Calculated properties

| formula | symmetry | case | functional | result |
|---|---|---|---|---|
| As1 Cd3 Cl3 | Pnma | vacancy on the chlorine sublattice (VCl) | the study of a defect in DD-RSH-CAM (on r²SCAN+rVV10's structures) | E_C − E_D (DD-RSH-CAM) 0.76 eV; E_A − E_VBM of the defect (DD-RSH-CAM) 2.45 eV; ΔE between deepest V_anion level and nearest band edge (DD-RSH-CAM) 0.76 eV |
| O24 Pt1 Sn8 Sr7 | P4mm | compare: mixture | RPBE against the same mixture relaxed again | energy above the competing-phase mixture (RPBE) 52 meV/atom |
| Gd3Al5O12 | Ia-3d | - | r²SCAN+rVV10 | compression modulus 189 GPa |
| B6 O12 U1 | P-1 | - | r²SCAN | mean atomic volume 12.5 Å^3/atom |